Task: estimate the DFT (PBEsol) result for Ga2GeSiO7 [Cm].
Answer: density 4.817 g/cm^3, average nearest-neighbor distance ⟨dNN⟩ 1.722 Å, cell parameter a 6.397 Å, lattice constant b 8.081 Å, c 4.936 Å and interaxial angle β in the conventional cell 107.9 degrees